Computed values

PBEsol run on CrB-type VB [Cmcm, #63] finished: density of states within about 0.2 eV of the Fermi level = 0.308 states/eV per atom, mean Fermi velocity = 4.012 10⁵ m/s
PBEsol run on In2AsAl2P5 [I-4m2] finished: formation energy = -0.2 eV/atom
HSE06 run on Al5InPSb5 [P3m1, #156] finished: theoretical band gap = 0.4 eV
MACE-MPA-0 (machine-learned potential) run on InNi2Co2U [Imm2, #44] finished: bulk modulus = 149 GPa
r2SCAN+D4 run on Be4CsSb3 [P4/mmm, #123] finished: volume = 23 Å³/atom
HSE06 run on AuRh2Ge [Fm-3m, #225], same cell size and shape as Rh2CuGe finished: bulk modulus = 387 GPa
r²SCAN run on Ag3AuSr4 [Pmm2, #25] finished: density = 5.827 g/cm³, mean distance to the nearest neighbour = 3.106 Å, lattice constant a = 4.430 Å, lattice constant b = 4.741 Å, lattice constant c = 11.82 Å, mean distance from the Ag site to its 2 nearest neighbours = 2.888 Å
PET-OMat-S (machine-learned potential) run on Ni3Co3RuMn [Amm2, #38] (remark: without LO-TO splitting) finished: highest zone-center phonon = 267 cm-1
PBEsol run on SiO2 [P6322, #182], -0.8% [0001] uniaxial strain (remark: doubtful) finished: hole mass (harmonic mean over directions) = 1.645 m_e
MACE-MPA-0 (machine-learned potential) run on In4CuNi7 [P-6m2, #187] finished: elastic constant C11 = 165.7 GPa, elastic constant C12 = 187.4 GPa, elastic constant C13 = 52.20 GPa, elastic constant C33 = 255.5 GPa, elastic constant C44 = 18.49 GPa
MACE-MPA-0 (machine-learned potential) run on ScNdOS2 [P4/nmm, #129] finished: formation energy = -2.5 eV/atom
r²SCAN run on Zn2Rh4TiGe [P4/mmm, #123], +2% (001) biaxial strain finished: density of states within about 0.2 eV of the Fermi level = 0.322 states/eV per atom, mean in-plane stress, positive in tension = 4.089 GPa
r2SCAN-L run on Bi4InSe7 [P-3m1, #164], -1% (0001) biaxial strain (remark: doubtful: the average over energy may be far from the value at the Fermi level itself, and can even change the other way) finished: density of states within about 0.4 eV of the Fermi level = 0.234 states/eV per atom
vdW-DF-cx run on zinc-blende HgSe, +1.5% shear, axes [001] and [110] finished: theoretical band gap = 0.0 eV [experiment: unstrained HgSe (F-43m): band gap 0.0 eV (zero-gap material)]
r²SCAN run on Al3B4N6As [R3m], +1.6% biaxial strain in the (0001) plane finished: lattice constant a = 2.976 Å, lattice constant c = 50.51 Å, density = 3.642 g/cm³, mean distance to the nearest neighbour = 1.665 Å, shortest distance from As to its first shell of neighbours = 1.952 Å, strain normal to the (0001) plane = -0.443 %
HSE06 run on Cu2Se [Pn-3m] finished: theoretical smallest direct gap = 2.858 eV [experiment: Cu2Se (fluorite, Fm-3m): band gap 1.2 eV (300 K, direct, uncertain)]
r²SCAN run on TaTi2W3Al2 [C2] finished: density of states within about 0.2 eV of the Fermi level = 1.026 states/eV per atom
r²SCAN run on Ag2Au8NbTa [P4/mmm, #123] finished: volume = 17 Å³/atom
optB86b-vdW run on Ta3Nb2CrC6 [P3m1], -4.5% uniaxial strain along [1-100] finished: density of states within about 0.4 eV of the Fermi level = 0.407 states/eV per atom, spin polarisation near the Fermi level = 15.03 %, largest spin moment on one atom = 1.574 μB
SevenNet-0 (machine-learned potential) run on Ni7PtSn8 [P-3m1] finished: volume = 18 Å³/atom
MS0 run on C6H8Cl2N2Ni [P2/c, #13], P = 1.5 GPa finished: theoretical band gap = 1.4 eV
r²SCAN run on ZrPt7 [Fm-3m], -1.5% uniaxial strain along [111] finished: lattice constant a = 7.963 Å, density = 19.17 g/cm³, mean distance to the nearest neighbour = 2.796 Å, shortest distance from Pt to its first shell of neighbours = 2.796 Å, longest distance from Pt to its first shell of neighbours = 2.834 Å, mean transverse strain = 0.528 %
WC run on NaLi2AcBi2 [P-3m1] (remark: doubtful: the gap is so narrow that the bands may be inverted) finished: electron effective mass = 0.32 m_e
r2SCAN+rVV10 run on NiSe2 [C2/m, #12], +2.4% (001) biaxial strain finished: density of states within about 0.2 eV of the Fermi level = 0.537 states/eV per atom
MACE-MPA-0 (machine-learned potential) run on Zn2AlSbO6 [R3, #146] finished: shear modulus (Hill average) = 87.81 GPa, Young's modulus (Hill average) = 227.7 GPa, elastic constant C11 = 336.2 GPa, elastic constant C12 = 146.6 GPa, elastic constant C13 = 110.9 GPa, elastic constant C33 = 281.7 GPa
PBEsol run on MgAu5 [P-62m] finished: density of states within about 0.2 eV of the Fermi level = 0.271 states/eV per atom
EAM (force field) run on Pd8Zr [I4/mmm, #139] (remark: without LO-TO splitting) finished: highest zone-center phonon = 211 cm-1
PBEsol run on RhTa [P4/nmm, #129] finished: formation energy = -0.4 eV/atom
PET-MAD-S 1.6 (machine-learned potential) run on MgZrPd2 [P63/mmc] finished: lowest optical phonon at the zone centre (negative if imaginary) = 69.83 cm⁻¹
r²SCAN run on WCo2Si2 [I4/mmm, #139] finished: volume = 12 Å³/atom
PBEsol run on NiIrFe4Si2 [P-4m2, #115] finished: formation energy = -0.4 eV/atom
LAK run on Hf3Pt [Pm-3n] finished: formation energy = -0.5 eV/atom